DFT results

crystal  symmetry  system  method  remark  result
LiMgPdSn-type TiFeCoSn  -  (110) surface plane, 6.3 Å thick  r2SCAN+rVV10  doubtful  near-Fermi-level density of states (DOS, window half-width ≈ 0.2 eV) 0.706 states/eV per atom; spin polarization P close to the Fermi level -23.15 %; largest on-site spin moment 2.873 Bohr magnetons
germanium (Ge)  P4₃2₁2, #96  (100) surface plane, 8.9 Å thick hydrogen-passivated film  DFT-HSE06  -  theoretical min. direct gap 1.700 eV
ordered PtNiGe₀.₅Si₀.₅  P4mm, #99  neutral Ni on the Pt site (next to 1 Ge, 4 Ni, 4 Pt and 4 Si), 24 atoms per supercell, pure elements as reference  DFT-PBEsol  -  energy of formation 0.49 eV
SrNi₂Si₂N  I4/mmm, #139  -  DFT-PBEsol  without LO-TO splitting  ω_max(Γ) 940 1/cm